{"compound": "Ga2Zr5C3", "space_group": "No. 166", "method": "DFT (PBEsol)", "D_calc [g/cm3]": 6.61, "energy relative to competing phases [meV/atom]": 10, "DOS at EF [per eV per atom]": 0.30}
{"compound": "ZnYAsO", "space_group": "No. 129", "method": "r2SCAN+rVV10", "D_calc [g/cm3]": 5.99, "energy relative to competing phases [meV/atom]": -39, "cohesive energy (E_coh) [eV per atom]": 5.04}
{"compound": "Ra2Ge", "space_group": "No. 225", "method": "DFT (r2SCAN)", "D_calc [g/cm3]": 6.20, "energy relative to competing phases [meV/atom]": 22, "cohesive energy (E_coh) [eV per atom]": 2.72, "DOS at EF [per eV per atom]": 0.07}
{"compound": "Cd2GeAs4", "space_group": "No. 62", "method": "DFT (r2SCAN)", "D_calc [g/cm3]": 5.72, "energy relative to competing phases [meV/atom]": 2, "cohesive energy (E_coh) [eV per atom]": 2.65}
{"compound": "RbNb6S8", "space_group": "P-3", "method": "DFT (r2SCAN)", "D_calc [g/cm3]": 5.35, "energy relative to competing phases [meV/atom]": -67, "cohesive energy (E_coh) [eV per atom]": 5.56, "DOS at EF [per eV per atom]": 0.14}
{"compound": "Al2InNi5", "space_group": "No. 65", "method": "DFT (r2SCAN)", "D_calc [g/cm3]": 7.83, "energy relative to competing phases [meV/atom]": 93, "cohesive energy (E_coh) [eV per atom]": 4.45, "DOS at EF [per eV per atom]": 0.48}
{"compound": "La3Te2S", "space_group": "No. 164", "method": "DFT (LDA)", "D_calc [g/cm3]": 6.71, "energy relative to competing phases [meV/atom]": 20, "DOS at EF [per eV per atom]": 0.67}
{"compound": "InRh3Ho2", "space_group": "No. 166", "method": "DFT (r2SCAN)", "D_calc [g/cm3]": 11.07, "energy relative to competing phases [meV/atom]": 128, "DOS at EF [per eV per atom]": 0.53}
{"compound": "HfTe3", "space_group": "P21/m", "method": "optB86b-vdW", "D_calc [g/cm3]": 8.11, "energy relative to competing phases [meV/atom]": -7, "DOS at EF [per eV per atom]": 0.33}
{"compound": "Ti8ON7", "space_group": "No. 225", "method": "DFT (r2SCAN)", "D_calc [g/cm3]": 5.41, "cohesive energy (E_coh) [eV per atom]": 6.66, "DOS at EF [per eV per atom]": 0.391}
{"compound": "BaZnIn", "space_group": "C2/m", "method": "r2SCAN+rVV10", "D_calc [g/cm3]": 6.17, "energy relative to competing phases [meV/atom]": 58, "cohesive energy (E_coh) [eV per atom]": 2.60, "DOS at EF [per eV per atom]": 0.78}
{"compound": "MoMgLa2O6", "space_group": "No. 2", "method": "r2SCAN+U", "D_calc [g/cm3]": 6.47, "energy relative to competing phases [meV/atom]": -6}
{"compound": "MnIr3Al4", "space_group": "Pmmm", "method": "DFT (r2SCAN)", "D_calc [g/cm3]": 11.40, "energy relative to competing phases [meV/atom]": 59, "cohesive energy (E_coh) [eV per atom]": 5.71, "DOS at EF [per eV per atom]": 0.32}
{"compound": "InNi2Sc2", "space_group": "No. 127", "method": "DFT (PBEsol)", "D_calc [g/cm3]": 6.49, "energy relative to competing phases [meV/atom]": 12, "DOS at EF [per eV per atom]": 0.58}
{"compound": "MgIn2S4", "space_group": "Fd-3m", "method": "r2SCAN+rVV10", "D_calc [g/cm3]": 4.08, "energy relative to competing phases [meV/atom]": -10, "cohesive energy (E_coh) [eV per atom]": 3.82, "experiment": "density = 4.132 g/cm³ (spinel, X-ray density)"}
{"compound": "In2Ag2SeS3", "space_group": "No. 5", "method": "r2SCAN+rVV10", "D_calc [g/cm3]": 5.15, "energy relative to competing phases [meV/atom]": 7, "cohesive energy (E_coh) [eV per atom]": 3.48}
{"compound": "AgSbSe", "space_group": "No. 62", "method": "DFT (r2SCAN)", "D_calc [g/cm3]": 5.79, "energy relative to competing phases [meV/atom]": 28, "cohesive energy (E_coh) [eV per atom]": 2.78}
{"compound": "monoclinic Tm2C3N6", "method": "r2SCAN+rVV10", "D_calc [g/cm3]": 5.76, "energy relative to competing phases [meV/atom]": -184}
{"compound": "Co2Fe15Sm2", "space_group": "No. 8", "method": "DFT (r2SCAN)", "D_calc [g/cm3]": 7.95, "energy relative to competing phases [meV/atom]": 49, "DOS at EF [per eV per atom]": 0.53}
{"compound": "Au4Ba3Sb4", "space_group": "No. 71", "method": "r2SCAN+rVV10", "D_calc [g/cm3]": 9.28, "energy relative to competing phases [meV/atom]": 86, "cohesive energy (E_coh) [eV per atom]": 3.81, "DOS at EF [per eV per atom]": 0.17}
{"compound": "monoclinic FeGe", "method": "DFT (r2SCAN)", "D_calc [g/cm3]": 7.52, "energy relative to competing phases [meV/atom]": 79, "cohesive energy (E_coh) [eV per atom]": 4.24, "DOS at EF [per eV per atom]": 0.45}
{"compound": "Cu2RhZr", "space_group": "No. 139", "method": "r2SCAN+rVV10", "D_calc [g/cm3]": 9.34, "energy relative to competing phases [meV/atom]": 3, "cohesive energy (E_coh) [eV per atom]": 5.46, "DOS at EF [per eV per atom]": 0.33}
{"compound": "Ca2ZnP2O8", "space_group": "No. 12", "method": "DFT (r2SCAN)", "D_calc [g/cm3]": 3.31, "energy relative to competing phases [meV/atom]": 49, "cohesive energy (E_coh) [eV per atom]": 5.47}
{"compound": "InTlCs2I6", "space_group": "No. 225", "method": "r2SCAN+rVV10", "D_calc [g/cm3]": 4.82, "energy relative to competing phases [meV/atom]": 37, "cohesive energy (E_coh) [eV per atom]": 2.63}